Computed values

| formula | theory | d(Y-Cl) for the reacting bond of reactant 1 [Å] | Mayer bond order of the reacting Y-Cl bond in the first reactant | Hirshfeld charge of Y in the first reactant [e] |
|---|---|---|---|---|
| vapor-phase SiF2 insertion into a bond of YCl3 producing Y(SiClF2)Cl2 | ωB97X-D3(BJ) | 2.43 | 1.02 | 0.87 |